Calculated properties

[ωB97M-V//r2SCAN+rVV10] amorphous Al2O3 film surface with an areal OH density of 7.2/nm², reaction [C5H7O2]* + Ru(tmm)(CO)3 → [C5H7O2]Ru(tmm)(CO)2* + CO (Ru(tmm)(CO)3 = tricarbonyl(trimethylenemethane)ruthenium) at a full inhibitor layer of acetylacetone (enol) (bound by Hacac + OH* → C5H7O2* + H2O; 3.6 per nm²), lateral cell area: 1.11 nm² (remark: not checked against measurements; an unconfirmed saddle; one patch of a glass that a learned potential made; the slab has a lower form): transition-state energy referenced to the reactants at infinite separation = 1.11 eV, surface reaction barrier starting from the adsorbed state = 1.76 eV